Computed values

r2SCAN + T-matrix and Boltzmann transport gives a Ca dopant on a Si site in 4H-SiC (4H polytype, quasi-cubic (k) Si site, charge -2, no free-carrier scattering, 1e20 defects/cm³, averaged over directions) (remark: this method missed its lab check on dopants that give free carriers; the defect's scattering is probably a little low) a reduction in lattice thermal conductivity at room temperature of 57 % and an excess thermal resistivity at room temperature of 3.1 m K/kW. r2SCAN + T-matrix and Boltzmann transport predicts that H on a lattice site in cubic diamond (C) (charge -1, 2 unpaired electrons, H relaxed off the site, no free-carrier scattering, 1e20 defects/cm³) (remark: this method missed its lab check on dopants that give free carriers; leaves out scattering by the defect's spin or reorientation) has a reduction in lattice thermal conductivity at room temperature of 67 % and an excess thermal resistivity at room temperature of 0.87 m K/kW. HSE06 (partly with r2SCAN force constants) + T-matrix and Boltzmann transport gives a Mn dopant on an Al site in AlN (charge +2, 2 unpaired electrons, no free-carrier scattering, 1e20 defects/cm³, averaged over directions) (remark: the same calculation in r2SCAN missed its lab check on dopants that give free carriers; the defect's scattering is probably a little low; leaves out scattering by the defect's spin or reorientation) a reduction in lattice thermal conductivity at room temperature of 44 % and an excess thermal resistivity at room temperature of 2.3 m K/kW.